Simulation summary

compound; space group; system; theory; formation energy per atom [eV atom⁻¹]; experimental value
AgGa3; P4/mmm; -; SG4; -0.02; -
La2SeSHF; P3m1; 1 + 1 superlattice; SCAN; -2.61; -
LiFeZr2O6; R3; -; r²SCAN+rVV10; -2.92; -
LaLiOSe; P4/nmm; -; vdW-DF-C09; -2.61; -
Ba2LiO2Br; R-3m; -; SevenNet-0 (machine-learned potential); -2.32; -
BaIn2O4; Fd-3m; -; r²SCAN+D3(BJ); -2.15; -
chalcopyrite silver gallium sulfide; -; -; PBEsol+SOC; -0.53; formation enthalpy = -302.8 kJ/mol (298 K, EMF)
Na2ZrSe3; C2/m; -; PET-OMAD-S (machine-learned potential); -1.30; -
ordered Sr0.5Ca0.5O2; P2/c; -; HSE06; -1.95; -
Si5C4Ge; I-4m2; -; PBEsol; -0.01; -
InSnS3; P-31m; -; HSE06+D3(BJ); -0.55; -
Mg3TiIr4; P4/mmm; -; SevenNet-0 (machine-learned potential); -0.58; -
Hg5SeTe4; Imm2; -; vdW-DF-cx; -0.07; -
MoVC2; P63/mmc; -; r2SCAN; -0.26; -
MgGe2O5; Cmcm; -; r²SCAN+D3(BJ)-ATM; -2.09; -
potassium dichloroiodate; P63/mmc; -; SCAN+rVV10; -1.35; -
TiSi2C3; P3m1; -; PET-OMAD-S (machine-learned potential); -0.13; -
ordered Mg0.5Zn0.5Se0.75Te0.25; R3m; -; PBEsol; -0.86; -
La4AsPCl4; C2/m; -; r²SCAN+D3(BJ); -2.33; -
La2NbVO8; I-4m2; -; OFR2; -3.19; -
YAl3N4; Pmm2; -; r2SCAN; -1.48; -
quaternary Heusler MnCoNiSn; F-43m; -; MS-PBEl; -0.30; -
Pt6Cd3Ag; Pm; -; PBEsol; -0.14; -
Zr2NbN; P63/mmc; -; r2SCAN; -0.86; -